Task: estimate the optB86b-vdW on r2SCAN geometries result for Ru diffusion by exchange with a vacancy in tantalum carbide (Fm-3m) (substitutional on the C site, paired with a C vacancy, chemical potentials limited by the elemental phases or spontaneous vacancy formation, competing compounds neglected) (remark: the same calculation in r2SCAN missed its lab check; diffusion in real samples may be far faster).
Answer: activation energy of diffusion with equilibrium vacancies (Ta-rich) 2.61 eV and activation energy of diffusion with equilibrium vacancies (C-rich) 3.21 eV